Computed values

| Compound | Space group | Case | Theory | Strain normal to the (0001) plane [%] |
|---|---|---|---|---|
| Hg<sub>3</sub>Zn<sub>3</sub>SSe<sub>5</sub> | P3m1 | +2.4% (0001) biaxial strain | r2SCAN meta-GGA | -1.778 |
| Ge<sub>3</sub>S<sub>2</sub>Te<sub>4</sub> | P3m1 | +0.5% (0001) biaxial strain | r2SCAN+rVV10 | -0.417 |